{"formula": "β-Ga₂O₃(100) contacted by WGe₂", "xc": "r²SCAN with HSE06 band edges", "remark": "this method failed its lab check", "n-type Schottky barrier [eV]": 1.65, "p-type Schottky barrier [eV]": 2.53}
{"formula": "Hf3Ge2 on CdS(0001)", "xc": "r²SCAN with HSE06 band edges", "remark": "this method failed its lab check", "n-type Schottky barrier [eV]": -0.24, "p-type Schottky barrier [eV]": 2.40}